Calculated properties

We ran DFT (PBEsol) on the (010) surface of NbW2Mo3 (Cmmm) (19.0 Å film) and found that its surface formation energy is 4.20 J m⁻².

We ran DFT (LDA) on the (10-10) surface of YSc2Al6 (P6/mmm) (20.1 Å film) and found that its density of electronic states g(E) within roughly 0.2 eV on either side of the Fermi level is 0.475 states/eV per atom.

We ran BEEF-vdW on a neutral Pt-site vacancy (v$_{Pt}$) (site 2 of 5) in Pt$_{14}$CoV (No. 123) (32-atom host supercell, chemical potentials taken from the elemental phases) (remark: doubtful: it includes the strain energy of another functional's geometry) and found that its formation energy E$_{f}$ is 0.64 eV.

We ran BEEF-vdW on AuCu$_{7}$ (No. 187) (remark: doubtful: it includes the strain energy of another functional's geometry) and found that its mixing energy relative to Cu and Au in the P63/mmc structure is 0.888 meV per atom.

When Si incorporated on the Ga sublattice (Si$_{Ga}$) (site 3 of 4) in Ga$_{4}$InP$_{4}$As (No. 8) (on 1 of 12 sublattice sites) is calculated with DFT (r2SCAN), the lattice constant a is 12.97 Å, the cell length b is 3.970 Å, the c-axis length is 9.655 Å, the average bond length at the dopant site (4 nearest neighbors) is 2.297 Å and the change in average atomic volume is -0.378 %.

When Se incorporated on the Te sublattice (Se$_{Te}$) (site 2 of 2) in mitrofanovite Pt$_{3}$Te$_{4}$ (on 1 of 16 sublattice sites) is calculated with HSE06+D3(BJ), the density of electronic states g(E) within roughly 0.4 eV on either side of the Fermi level is 0.267 states/eV per atom.

When antifluorite magnesium silicide is calculated with DFT (r2SCAN), the bulk modulus B is 59 GPa. When Mg2Si (Fm-3m) is measured, the bulk modulus is 55 GPa.

When the (11-20) surface of Ba2NH (P-3m1) (7.7 Å film) is calculated with DFT (PBEsol), the surface formation energy is 0.47 J m⁻².

When a RhLaGe(11$\bar{2}$0) slab (No. 194) (8.5 Å thick film) is calculated with r2SCAN+SOC, the calculated band gap E$_{g}$ is 0.00 eV.

We ran hybrid DFT (HSE06) on a neutral Al-site vacancy (V$_{Al}$) in Al$_{2}$ZnNi$_{2}$ (No. 164) (30-atom host supercell, chemical potentials taken from the elemental phases) (remark: doubtful: it includes the strain energy of another functional's geometry) and found that its formation energy E$_{f}$ is 3.22 eV.

When a CuNiLa$_{2}$Ge$_{2}$(11$\bar{2}$0) slab (No. 187) (8.3 Å thick film) is calculated with DFT (r2SCAN), the density of electronic states g(E) within roughly 0.2 eV on either side of the Fermi level is 0.830 states/eV per atom.

When S incorporated on the Se sublattice (S$_{Se}$) (site 1 of 4) in KSb$_{2}$Se$_{4}$ (No. 2) (on 1 of 16 sublattice sites) is calculated with PET-OMAD-S (machine-learned potential), the substitution energy E$_{sub}$ is -0.07 eV.

When bismuth oxyselenide (No. 15) is calculated with hybrid DFT (HSE06), the calculated band gap E$_{g}$ is 1.91 eV.

We ran DFT (r2SCAN) on H$_{2}$P$_{2}$ZrO$_{6}$ (No. 147) and found that its electron effective mass m* is 1.15 m_0.

We ran r2SCAN+rVV10 on Li substituting for Pd in Y3Pd2Zn (P4/mmm) (1 in 8) and found that its density of electronic states g(E) within roughly 0.4 eV on either side of the Fermi level is 0.633 states/eV per atom.

When a ZnNiPd$_{2}$Sc$_{4}$(11$\bar{2}$0) slab (No. 166) (9.2 Å thick film) is calculated with HSE03, the density of electronic states g(E) within roughly 0.2 eV on either side of the Fermi level is 0.730 states/eV per atom.

When As incorporated on the Se sublattice (As$_{Se}$) (site 3 of 4) in Ga$_{8}$Te$_{3}$Se$_{4}$S (No. 1) (on 1 of 8 sublattice sites) is calculated with rVV10 (remark: doubtful), the substitution energy E$_{sub}$ is 1.13 eV.

When P incorporated on the N sublattice (P$_{N}$) in chalcopyrite zinc tin nitride (on 1 of 16 sublattice sites) is calculated with AM05, the calculated E$_{LUMO}$ − E$_{HOMO}$ is 0.032 eV.

When a PdPt$_{4}$Fe$_{5}$(110) slab (No. 10) (4.6 Å thick film) is calculated with hybrid DFT (HSE06) (remark: doubtful: it includes the strain energy of another functional's geometry), the surface formation energy is 1.90 J m⁻².

We ran r2SCAN+D4 on a ZnLi$_{2}$SiS$_{4}$(100) slab (No. 82) (5.5 Å thick film) and found that its surface formation energy is 0.67 J m⁻².

When Ge substituting for Sb (site 4 of 6) in In5Al3Sb8 (Amm2) (1 in 16) is calculated with DFT (r2SCAN), the lattice constant a is 4.493 Å, the cell length b is 9.003 Å, the c-axis length is 25.70 Å, the average bond length at the dopant site (4 nearest neighbors) is 2.571 Å and the change in average atomic volume is -1.278 %.

We ran DFT (PBEsol) on a ZnRh$_{2}$Y$_{2}$(100) slab (No. 15) (4.8 Å thick film) and found that its work function Φ is 2.98 eV.

We ran hybrid DFT (HSE06) on an IrNb(001) slab (No. 11) (19.5 Å thick film) and found that its calculated band gap E$_{g}$ is 0.00 eV. In experiments on bulk IrNb (phase not stated), the band gap is 0 eV (a metal, no gap).

When a neutral Sc-on-Ni antisite (Sc$_{Ni}$) (4-fold site) in Ni$_{6}$ScP$_{4}$ (No. 187) (33-atom host supercell, chemical potentials taken from the elemental phases) is calculated with DFT (LDA) (remark: doubtful: it includes the strain energy of another functional's geometry), the formation energy E$_{f}$ is 0.43 eV.

We ran optB86b-vdW on a two-dimensional crystal of GaNi$_{5}$Se$_{2}$ (No. 139) (2-layer-thick film) and found that its work function Φ is 4.92 eV.

When a VCuK$_{2}$S$_{4}$(100) slab (No. 70) (6.7 Å thick film) is calculated with HSEsol (remark: doubtful), the E$_{vac}$ − E$_{VBM}$ is 4.19 eV.

We ran HSEsol on a neutral interstitial N atom (N$_{i}$) in ZnRh$_{4}$Ge$_{2}$ (No. 123) (supercell of 28 atoms) and found that its density of electronic states g(E) within roughly 0.4 eV on either side of the Fermi level is 0.214 states/eV per atom.

We ran DFT (r2SCAN) on Se incorporated on the Cl sublattice (Se$_{Cl}$) in elpasolite UNaCs$_{2}$Cl$_{6}$ (16.7% Se doping) and found that its net spin magnetic moment per cell is 2 μ_B and its maximum spin magnetic moment on a single atom is 1.943 μ_B.

When a sheet of Ge2PtS2Te2 (C2/m) (1 layer) is calculated with rVV10, the EA is 5.24 eV.

We ran DFT (r2SCAN) on a neutral Al-on-Rh antisite (Al$_{Rh}$) in AlRhIrMg (No. 216) (32-atom host supercell, chemical potentials taken from the elemental phases) (remark: doubtful) and found that its formation energy E$_{f}$ is 0.86 eV.

We ran rev-vdW-DF2 on a SnSc$_{3}$(111) slab (No. 221) (10.3 Å thick film) and found that its density of electronic states g(E) within roughly 0.2 eV on either side of the Fermi level is 1.894 states/eV per atom.

When a sheet of PtTa2Se6 (C2/m) (1 layer) is calculated with mBEEF (remark: doubtful: it includes the strain energy of another functional's geometry), the enthalpy of formation is -0.65 eV per atom.